DFT results

Calculations on a Zn atom (bonded to 4 O at 1.92 to 2.00 Å) in amorphous InGaZnO4 (cooled at 270 K/ps) (defect-free, quenched sample 7) with r2SCAN with semicore states (remark: such values missed their lab check; a learned potential made the glass; the sign means little, as η is near 1) yield a C_Q (e²qQ/h) of ⁶⁷Zn of -14.4 MHz.